{"formula": "VRe", "sg": "R-3m", "xc": "PBEsol", "DOS near E_F (about ±0.2 eV) [states/eV per atom]": 0.876, "mean Fermi speed [10⁵ m/s]": 5.168, "E − E(Imma) [meV per atom]": 368.9}